{"compound": "Ti5Nb (010)", "space_group": "Amm2", "system": "9.8 Å film", "method": "r2SCAN+D3(BJ)-ATM", "WF [eV]": 3.3}